r2SCAN+rVV10 predicts that MgCd2Te2S [Imm2, orthorhombic] has a bulk modulus of 46 GPa.
r2SCAN, from the Fermi surface predicts that the Sr-Rh-Bi compound SrRhBi [P2_1/c, monoclinic] has a mean plasma frequency of 1.93 eV.
LDA predicts that the zirconium ruthenium oxide Zr3RuO [Cmcm, orthorhombic] has a bulk modulus of 184 GPa.
r2SCAN+rVV10 gives the silver bismuth telluride AgBiTe [C2/m, monoclinic] a formation energy of 0.0 eV per atom.
r2SCAN+rVV10 predicts that the mercury zinc tantalum selenide Hg24Zn7TaSe32 [I-42m, tetragonal] has a shear modulus of 14 GPa and a Young's modulus of 40 GPa.
HSE06 gives YBrF2 [P2_1/m, monoclinic] a calculated least direct gap of 5.44 eV.
r2SCAN with the RPA's correction predicts that Al has a mean energy of a set of vacancies with the RPA's correction of 0.62 eV.
r²SCAN gives the (301) surface of copper silicide Cu8Si [I4/mmm, tetragonal] (remark: on (301), C next to Cu, O to Cu and Si) an energy of CO2's fragments side by side in r2SCAN of -0.17 eV.
r²SCAN gives the lanthanum molybdenum nitride LaMoN2 [Pnma, orthorhombic] (ISPIN = 1) a formation energy of -1.1 eV per atom.
r²SCAN predicts that the (0001) surface of alpha-GaGeTe has an ionization energy of 5.2 eV.
r²SCAN gives the indium osmium oxide InOsO4 [P2_1/c, monoclinic] a magnetic moment of 0.0 μB per atom.
RPBE gives the (110) surface of SnGe [F-43m] a work function of 4.3 eV.
HSE06 predicts that CuAl3As2Te2 [P-4m2, tetragonal] (elements: metals) has an energy of the cheapest swap of two unlike atoms of 0.98 eV.
r²SCAN predicts that the tantalum cobalt boride TaCoB [Pmmn, orthorhombic] has a magnetic moment of 0.0 μB per atom.
HSE06 gives the mercury cadmium tin oxide Hg8Cd7SnO16 [C2/m, monoclinic] a calculated band gap of 1.2 eV.
r2SCAN+rVV10 gives the barium niobium tungsten oxide Ba4Nb2WO12 [R3m, rhombohedral] a formation energy of -3.2 eV per atom.
r²SCAN predicts that the (110) surface of Ir2BeAl [Fm-3m] has a surface energy of 2.7 J/m².
r2SCAN+U gives the titanium vanadium oxide TiV15O24 [P1, triclinic] a volume of 10 Å³ per atom.
DD-r2SCANH with spin-orbit coupling gives Ag2CO3 [P21/m] a calculated band gap of 2.8 eV. Experimentally, it has a band gap of 2.5 eV (monoclinic).
r²SCAN predicts that the (010) surface of scandium tantalum nitride Sc4TaN5 [Immm, orthorhombic] has an adsorption energy of whole H2 in r2SCAN of -0.10 eV.
r²SCAN predicts that the (130) surface of Fe-Ir compound Fe4Ir [I4/m, tetragonal] has a surface energy of 2.7 J/m².
HSE06 gives the tungsten molybdenum oxide W11MoO36 [P1, triclinic] a calculated band gap of 3.2 eV.
r²SCAN gives the gadolinium cobalt aluminum silicide Gd3CoAl3Si2 [P-62m, hexagonal] a shear modulus of 73 GPa and a Young's modulus of 175 GPa.
r²SCAN gives the cesium molybdenum telluride CsMo6Te7 [R-3, rhombohedral] a formation energy of -0.5 eV per atom.
HSE06 predicts that CuIn3P2Te2 [P-4m2, tetragonal] has a calculated least direct gap of 0.80 eV.
r²SCAN predicts that the titanium niobium carbide TiNb4C4 [I4/m, tetragonal] has a shear modulus of 152 GPa and a Young's modulus of 375 GPa.
r²SCAN predicts that the (110) surface of tantalum phosphide TaP2 [C2/m, monoclinic] has a work function of 5.2 eV.
r2SCAN+rVV10 gives the beryllium hafnium telluride BeHfTe [P6_3/mmc, hexagonal] a shear modulus of 29 GPa and a Young's modulus of 72 GPa.
r2SCAN+U predicts that Ca5DyFeTi5Si6O30 [P1] has a bulk modulus of 135 GPa.
r2SCAN+rVV10 gives the (210) surface of lithium cadmium tin selenide Li2CdSnSe4 [Pna2_1, orthorhombic] a surface energy of 0.4 J/m².
r2SCAN+rVV10 gives Cu4GeP8 [I4_1/a, tetragonal] a magnetic moment of 0.0 μB per atom.
r²SCAN predicts that the (221) surface of magnesium platinum germanide Mg2Pt5Ge [Cmmm, orthorhombic] (remark: on (221), with the saddle 0.03 eV below the gas) has a barrier to splitting gaseous H2O in r2SCAN of 0.00 eV.